Crystal; Space group; Functional; Result
Pt3In; I4/mmm, No. 139; r²SCAN; "permittivity at 633 nm (ε1) -8.6; permittivity at 633 nm (ε2) 32"
K2InVF6; P-1, No. 2; r2SCAN+U; "effective density of valence states at 300 K 6.7e+20 per cm³; distance to the next valence band of its spin 0.00 eV; distance to the valence top of the other spin 0.71 eV"
Rb2Mo3O10; C2/c, No. 15; r²SCAN; volume 17.6 Å³/atom
TlHg2MoF6; Immm; r2SCAN+U; "hole mass (along a) 1.7 m_e; hole mass (along c) 3.5 m_e; hole mass (along b) 4.6 m_e"
Pd8Bi2Te; C2/m, No. 12; r²SCAN; "electrons per atom (filled shells, Pd 4d) 9.4; band centre from the Fermi level (filled shells, Pd 4d) -2.71 eV; electrons per atom (filled shells, Bi 6s) 1.7; band centre from the Fermi level (filled shells, Bi 6s) -11.24 eV; electrons per atom (filled shells, Bi 6p) 3.1; band centre from the Fermi level (filled shells, Bi 6p) -3.97 eV"
Rh2SnP; P2_1/c, No. 14; r²SCAN; "electrons per atom (filled shells, P 3p) 3.3; band centre from the Fermi level (filled shells, P 3p) -5.41 eV"
Mg2Pd3Ag; Cmmm, No. 65; r²SCAN; calculated band gap 0.00 eV
BaZnBi2; I4/mmm, No. 139; r2SCAN+rVV10; "states at the Fermi level per eV per atom of its element (Ba 5d) 0.18; states at the Fermi level per eV per atom of its element (Zn 3d) 0.001; states at the Fermi level per eV per atom of its element (Bi 6s) 0.005; states at the Fermi level per eV per atom of its element (Bi 6p) 0.17"